Simulation summary

Y2NP (R-3m), -0.8% uniaxial strain along [1-100]
functional: DFT (LDA)
DOS near EF (about ±0.2 eV): 0.142 states/eV per atom

trigonal IrCu2 (No. 164), (0001) plane strained biaxially by -3%
functional: SCAN
DOS near EF (about ±0.2 eV): 0.578 states/eV per atom

monoclinic Nb2Mo2CN3 (No. 10), uniaxial strain ε = +1% along [010]
functional: DFT-PBEsol
DOS near EF (about ±0.2 eV): 0.269 states/eV per atom
ΔE vs. the undeformed cell: 1.705 meV/atom
uniaxial normal stress (compression negative): 5.404 GPa

trigonal VSnS2Se2 (No. 156)
functional: DFT (LDA)
DOS near EF (about ±0.2 eV): 0.390 states/eV per atom
spin polarization near EF: 76.67 %
largest atomic spin magnetic moment: 1.383 μB

hexagonal Ni2AsBr (No. 187)
functional: DFT-PBE
DOS near EF (about ±0.2 eV): 0.796 states/eV per atom
average electron speed at the Fermi level: 2.880 10⁵ m/s

orthorhombic HfZrN (No. 65), uniaxial strain ε = +1% along [010]
functional: DFT-r2SCAN
DOS near EF (about ±0.2 eV): 0.415 states/eV per atom
ΔE vs. the undeformed cell: 1.497 meV/atom
uniaxial normal stress (compression negative): 2.956 GPa

hexagonal Ni2SbBr (No. 187), external pressure of 10 GPa
functional: DFT (LDA)
DOS near EF (about ±0.2 eV): 0.451 states/eV per atom
average electron speed at the Fermi level: 4.973 10⁵ m/s

tetragonal Ba2CuMoSe6 (No. 87)
functional: DFT-PBEsol
DOS near EF (about ±0.2 eV): 0.457 states/eV per atom
spin polarization near EF: 81.60 %
largest atomic spin magnetic moment: 1.029 μB

monoclinic Ag2BaSnS4 (No. 12), at the lattice parameters of Ag2PbSnS4
functional: DFT-r2SCAN
remark: doubtful: the average over energy may be far from the value at the Fermi level itself, and can even change the other way
DOS near EF (about ±0.2 eV): 0.202 states/eV per atom

orthorhombic HfFeH2 (No. 65)
functional: DFT-PBEsol
remark: doubtful
DOS near EF (about ±0.2 eV): 0.554 states/eV per atom

rhombohedral TaNb2C3 (No. 155), +3% uniaxial deformation along [0001], cell otherwise fixed
functional: DFT-PBEsol
DOS near EF (about ±0.2 eV): 0.827 states/eV per atom
ΔE vs. the undeformed cell: 22.58 meV/atom
uniaxial normal stress (compression negative): 20.79 GPa

monoclinic In2Al2NAs3 (No. 6)
functional: SCAN
DOS near EF (about ±0.2 eV): 0.071 states/eV per atom

SnAl2 (Immm), +1.6% biaxial strain in the (010) plane, other dimensions held
functional: DFT-PBE
DOS near EF (about ±0.2 eV): 0.467 states/eV per atom
average electron speed at the Fermi level: 13.61 10⁵ m/s
mean in-plane stress (negative in compression): 1.925 GPa

orthorhombic HfTiSi2 (No. 65), external pressure of 5 GPa
functional: DFT-r2SCAN
DOS near EF (about ±0.2 eV): 0.428 states/eV per atom

rhombohedral ZrWN2 (No. 166)
functional: DFT-PBE
DOS near EF (about ±0.2 eV): 0.455 states/eV per atom

VSTe (P-3m1)
functional: DFT (LDA)
DOS near EF (about ±0.2 eV): 0.943 states/eV per atom
largest atomic spin magnetic moment: 0.000 μB

tetragonal Ti2Ru3Al3 (No. 115), (100) plane strained biaxially by -1.6%
functional: DFT-PBE
DOS near EF (about ±0.2 eV): 0.537 states/eV per atom
ΔE vs. the undeformed cell: 3.395 meV/atom
mean in-plane stress (negative in compression): -2.339 GPa

monoclinic Nb3VC2N2 (No. 8), uniaxial strain ε = +1% along [001]
functional: DFT-r2SCAN
DOS near EF (about ±0.2 eV): 0.532 states/eV per atom

trigonal ScTaS2 (No. 164)
functional: DFT-r2SCAN
DOS near EF (about ±0.2 eV): 0.291 states/eV per atom
average electron speed at the Fermi level: 3.225 10⁵ m/s

hexagonal GaTe (P63/mmc)
functional: PBE+D3(BJ)
DOS near EF (about ±0.2 eV): 0.018 states/eV per atom

CrSi2-type tantalum digermanide, uniaxial strain ε = -1.5% along [0001]
functional: DFT-PBEsol
DOS near EF (about ±0.2 eV): 0.368 states/eV per atom
uniaxial normal stress (compression negative): -6.444 GPa

trigonal Ge3Sn2C3 (No. 156), external pressure of 6 GPa
functional: rev-vdW-DF2
DOS near EF (about ±0.2 eV): 0.309 states/eV per atom

Mn3Co3Ga2N2 (Pmmm)
functional: DFT-PBEsol
DOS near EF (about ±0.2 eV): 0.864 states/eV per atom
spin polarization near EF: -3.99 %
largest atomic spin magnetic moment: 1.048 μB

WMoN (I-4m2)
functional: DFT-PBEsol
DOS near EF (about ±0.2 eV): 0.646 states/eV per atom

α-nickel sulphide, +2% (0001) biaxial strain, out-of-plane dimension fixed
functional: DFT-PBEsol
DOS near EF (about ±0.2 eV): 0.660 states/eV per atom
average electron speed at the Fermi level: 3.589 10⁵ m/s
ΔE vs. the undeformed cell: 10.57 meV/atom
mean in-plane stress (negative in compression): 6.563 GPa

tetragonal AgGaSn (No. 107)
functional: DFT-PBEsol
DOS near EF (about ±0.2 eV): 0.418 states/eV per atom
average electron speed at the Fermi level: 10.70 10⁵ m/s

trigonal Ga2AlN2Sb (No. 156)
functional: DFT-PBE
DOS near EF (about ±0.2 eV): 0.192 states/eV per atom

rutile TaO2 (P42/mnm), at 6 GPa
functional: LDA (VWN)
DOS near EF (about ±0.2 eV): 0.386 states/eV per atom

TaTi2W4Al (P4/mmm)
functional: DFT-PBE
DOS near EF (about ±0.2 eV): 1.203 states/eV per atom

Cs2PdAgF6 (Fm-3m)
functional: PBE+rVV10L+U
DOS near EF (about ±0.2 eV): 0.414 states/eV per atom

trigonal HfMo3N4 (No. 164)
functional: DFT-PBE
DOS near EF (about ±0.2 eV): 0.364 states/eV per atom

monoclinic PtNi3GeSi3 (No. 6), (001) plane strained biaxially by -1%
functional: DFT-PBEsol
DOS near EF (about ±0.2 eV): 0.311 states/eV per atom
ΔE vs. the undeformed cell: 2.494 meV/atom
mean in-plane stress (negative in compression): -3.054 GPa